Calculated properties

At the GGA-PBEsol level, tetragonal TiTa7Fe4Ir6Sn8 (P-4m2, tetragonal) shows a formation enthalpy of -0.39 eV per atom.
According to r²SCAN, orthorhombic Nb3V2Ge (Cmmm, orthorhombic) has a formation enthalpy of -0.15 eV per atom.
According to r²SCAN, tetragonal NiPdCu (I4mm, tetragonal) has a formation enthalpy of 0.03 eV per atom.
According to r2SCAN+U, monoclinic RuV2O6 (P21/c, monoclinic) has a formation enthalpy of -2.06 eV per atom.
According to r²SCAN, orthorhombic Rb3Hg2 (Immm, orthorhombic) has a formation enthalpy of -0.18 eV per atom.
At the r2SCAN+rVV10 level, triclinic NbSeF2 (P-1, triclinic) shows a formation enthalpy of -2.40 eV per atom.
At the r²SCAN level, monoclinic Ba2C (C2/m, monoclinic) shows a formation enthalpy of 0.47 eV per atom.
According to r²SCAN, tetragonal Ir3V2O10 (P42/mnm, tetragonal) has a formation enthalpy of -1.60 eV per atom.
According to r2SCAN+U+rVV10, monoclinic WSeF2 (C2/c, monoclinic) has a formation enthalpy of -1.69 eV per atom.
According to r2SCAN+rVV10, monoclinic ZrWO5 (Cc, monoclinic) has a formation enthalpy of -2.88 eV per atom.
According to r2SCAN+rVV10, orthorhombic Zn3NiTe5 (Pbam, orthorhombic) has a formation enthalpy of -0.38 eV per atom.
At the r²SCAN level, monoclinic Cs2NbVS5 (Cm, monoclinic) shows a formation enthalpy of -1.25 eV per atom.
At the r²SCAN level, ZrCo3Ge3 (Pnma) shows a formation enthalpy of -0.31 eV per atom.
At the r2SCANh level, tetragonal V3O4 (I41/amd, tetragonal) shows a formation enthalpy of -2.76 eV per atom.
According to r²SCAN, tetragonal V2GaSn (P4/mmm, tetragonal) has a formation enthalpy of -0.07 eV per atom.
According to r2SCAN+rVV10, triclinic Au2RuTe3 (P1, triclinic) has a formation enthalpy of -0.18 eV per atom.